First-principles data

G0W0 from r2SCAN (with r2SCAN's spin-orbit coupling added) run on AlZn₂AgSe₄ in I4̄, no. 82 finished: calculated lowest direct energy gap at the G0W0 level including spin–orbit interaction = 2.26 eV, calculated E_g,dir − E_g (G0W0+SOC) = 0.00 eV
G0W0 from r2SCAN (with r2SCAN's spin-orbit coupling added) run on Mg₂SiSe₄ in Pnma, no. 62 finished: calculated lowest direct energy gap at the G0W0 level including spin–orbit interaction = 3.86 eV, calculated E_g,dir − E_g (G0W0+SOC) = 0.00 eV
G0W0 from r2SCAN (with r2SCAN's spin-orbit coupling added) run on Cd₂HgTe₂S in Cmc2₁, no. 36 finished: calculated lowest direct energy gap at the G0W0 level including spin–orbit interaction = 1.14 eV, calculated E_g,dir − E_g (G0W0+SOC) = 0.00 eV
G0W0 from r2SCAN (with r2SCAN's spin-orbit coupling added) run on Pb₃GeO₅ in P2₁, no. 4 finished: calculated lowest direct energy gap at the G0W0 level including spin–orbit interaction = 3.62 eV, calculated E_g,dir − E_g (G0W0+SOC) = 0.03 eV
G0W0 from r2SCAN (with r2SCAN's spin-orbit coupling added) run on In₂SrO₄ in Pnma, no. 62 finished: calculated lowest direct energy gap at the G0W0 level including spin–orbit interaction = 3.99 eV, calculated E_g,dir − E_g (G0W0+SOC) = 0.05 eV
G0W0 from r2SCAN (with r2SCAN's spin-orbit coupling added) run on ZnCa₂Si₂O₇ in P4̄2₁m, no. 113 finished: calculated lowest direct energy gap at the G0W0 level including spin–orbit interaction = 7.55 eV, calculated E_g,dir − E_g (G0W0+SOC) = 0.30 eV
G0W0 from r2SCAN (with r2SCAN's spin-orbit coupling added) run on Zn2SiSe4 in I-42m finished: calculated lowest direct energy gap at the G0W0 level including spin–orbit interaction = 3.56 eV, calculated E_g,dir − E_g (G0W0+SOC) = 0.02 eV
G0W0 from r2SCAN run on LiSiF5 in C2/c finished: calculated lowest direct energy gap at the G0W0 level including spin–orbit interaction = 13.58 eV, calculated E_g,dir − E_g (G0W0+SOC) = 0.00 eV
G0W0 from r2SCAN (with r2SCAN's spin-orbit coupling added) run on TaAgRb₂S₄ in Fddd, no. 70 finished: calculated lowest direct energy gap at the G0W0 level including spin–orbit interaction = 4.25 eV, calculated E_g,dir − E_g (G0W0+SOC) = 0.00 eV
G0W0 from r2SCAN (with r2SCAN's spin-orbit coupling added) run on CdZn3S4 in P-43m finished: calculated lowest direct energy gap at the G0W0 level including spin–orbit interaction = 3.24 eV, calculated E_g,dir − E_g (G0W0+SOC) = 0.00 eV
G0W0 from r2SCAN (with r2SCAN's spin-orbit coupling added) run on antifluorite Rb₂Te in Fm3̄m, no. 225 finished: calculated lowest direct energy gap at the G0W0 level including spin–orbit interaction = 3.64 eV, calculated E_g,dir − E_g (G0W0+SOC) = 0.15 eV
G0W0 from r2SCAN run on Al₂Ca₂O₅ in Ima2, no. 46 finished: calculated lowest direct energy gap at the G0W0 level including spin–orbit interaction = 6.40 eV, calculated E_g,dir − E_g (G0W0+SOC) = 0.00 eV
G0W0 from r2SCAN (with r2SCAN's spin-orbit coupling added) run on BaTe2O6 in Cmcm finished: calculated lowest direct energy gap at the G0W0 level including spin–orbit interaction = 4.48 eV, calculated E_g,dir − E_g (G0W0+SOC) = 0.48 eV
G0W0 from r2SCAN (with r2SCAN's spin-orbit coupling added) run on SnGe3O8 in Immm finished: calculated lowest direct energy gap at the G0W0 level including spin–orbit interaction = 3.88 eV, calculated E_g,dir − E_g (G0W0+SOC) = 0.00 eV
G0W0 from r2SCAN (with r2SCAN's spin-orbit coupling added) run on InAgTeSe in I2₁2₁2₁, no. 24 finished: calculated lowest direct energy gap at the G0W0 level including spin–orbit interaction = 0.81 eV, calculated E_g,dir − E_g (G0W0+SOC) = 0.00 eV
G0W0 from r2SCAN (with r2SCAN's spin-orbit coupling added) run on In₂MgGeN₄ in I4̄2m, no. 121 finished: calculated lowest direct energy gap at the G0W0 level including spin–orbit interaction = 2.09 eV, calculated E_g,dir − E_g (G0W0+SOC) = 0.00 eV
G0W0 from r2SCAN (with r2SCAN's spin-orbit coupling added) run on V₃RbO₈ in P2₁/m, no. 11 finished: calculated lowest direct energy gap at the G0W0 level including spin–orbit interaction = 3.80 eV, calculated E_g,dir − E_g (G0W0+SOC) = 0.15 eV
G0W0 from r2SCAN (with r2SCAN's spin-orbit coupling added) run on Bi₂O₂Se in I4/mmm, no. 139 finished: calculated lowest direct energy gap at the G0W0 level including spin–orbit interaction = 1.76 eV, calculated E_g,dir − E_g (G0W0+SOC) = 0.80 eV
G0W0 from r2SCAN (with r2SCAN's spin-orbit coupling added) run on SnLi₂TeO₆ in Pnn2, no. 34 finished: calculated lowest direct energy gap at the G0W0 level including spin–orbit interaction = 5.09 eV, calculated E_g,dir − E_g (G0W0+SOC) = 0.00 eV
G0W0 from r2SCAN (with r2SCAN's spin-orbit coupling added) run on Pb₃CaSe₄ in Cmmm, no. 65 finished: calculated lowest direct energy gap at the G0W0 level including spin–orbit interaction = 0.57 eV, calculated E_g,dir − E_g (G0W0+SOC) = 0.00 eV
G0W0 from r2SCAN (with r2SCAN's spin-orbit coupling added) run on BeHgSe₂ in I4̄2d, no. 122 finished: calculated lowest direct energy gap at the G0W0 level including spin–orbit interaction = 2.05 eV, calculated E_g,dir − E_g (G0W0+SOC) = 0.00 eV
G0W0 from r2SCAN (with r2SCAN's spin-orbit coupling added) run on Sc₂Sr₃O₆ in I4/mmm, no. 139 finished: calculated lowest direct energy gap at the G0W0 level including spin–orbit interaction = 4.67 eV, calculated E_g,dir − E_g (G0W0+SOC) = 0.00 eV
G0W0 from r2SCAN (with r2SCAN's spin-orbit coupling added) run on ZnAl2Se4 in I-4 finished: calculated lowest direct energy gap at the G0W0 level including spin–orbit interaction = 3.85 eV, calculated E_g,dir − E_g (G0W0+SOC) = 0.00 eV
G0W0 from r2SCAN (with r2SCAN's spin-orbit coupling added) run on In₂GeSe in I4̄2d, no. 122 finished: calculated lowest direct energy gap at the G0W0 level including spin–orbit interaction = 0.24 eV, calculated E_g,dir − E_g (G0W0+SOC) = 0.00 eV
G0W0 from r2SCAN (with r2SCAN's spin-orbit coupling added) run on Ba₄SbAsO in I4mm, no. 107 finished: calculated lowest direct energy gap at the G0W0 level including spin–orbit interaction = 1.41 eV, calculated E_g,dir − E_g (G0W0+SOC) = 0.00 eV
G0W0 from r2SCAN run on Ti₂CaO₅ in Pmmn, no. 59 finished: calculated lowest direct energy gap at the G0W0 level including spin–orbit interaction = 5.56 eV, calculated E_g,dir − E_g (G0W0+SOC) = 0.01 eV
G0W0 from r2SCAN (with r2SCAN's spin-orbit coupling added) run on Cd₂MgSe₃ in Imm2, no. 44 finished: calculated lowest direct energy gap at the G0W0 level including spin–orbit interaction = 2.49 eV, calculated E_g,dir − E_g (G0W0+SOC) = 0.00 eV
G0W0 from r2SCAN (with r2SCAN's spin-orbit coupling added) run on Nb₃InO₉ in P2₁, no. 4 finished: calculated lowest direct energy gap at the G0W0 level including spin–orbit interaction = 4.55 eV, calculated E_g,dir − E_g (G0W0+SOC) = 0.15 eV
G0W0 from r2SCAN (with r2SCAN's spin-orbit coupling added) run on Bi₂O₅S in P1, no. 1 finished: calculated lowest direct energy gap at the G0W0 level including spin–orbit interaction = 3.82 eV, calculated E_g,dir − E_g (G0W0+SOC) = 0.67 eV
G0W0 from r2SCAN (with r2SCAN's spin-orbit coupling added) run on AuLaBaS₃ in Cmcm, no. 63 finished: calculated lowest direct energy gap at the G0W0 level including spin–orbit interaction = 2.82 eV, calculated E_g,dir − E_g (G0W0+SOC) = 0.04 eV
G0W0 from r2SCAN (with r2SCAN's spin-orbit coupling added) run on RbVO3 in Pbcm finished: calculated lowest direct energy gap at the G0W0 level including spin–orbit interaction = 5.68 eV, calculated E_g,dir − E_g (G0W0+SOC) = 0.04 eV
G0W0 from r2SCAN (with r2SCAN's spin-orbit coupling added) run on FeSbS in P2₁/c, no. 14 finished: calculated lowest direct energy gap at the G0W0 level including spin–orbit interaction = 0.99 eV, calculated E_g,dir − E_g (G0W0+SOC) = 0.07 eV